Crystal; Symmetry; Functional; Remark; Energy of formation [eV per atom]
SrPbS2; R-3m; SevenNet-0 (machine-learned potential); -; -1.34
Ba2OI2; #72; PBE; doubtful: it includes the strain energy of another functional's geometry; -2.28
NbW2MoSe8 (niobium tungsten molybdenum selenide); #25; PBE; doubtful: it includes the strain energy of another functional's geometry; -0.64
TiSiC2; #186; PBE; -; -0.12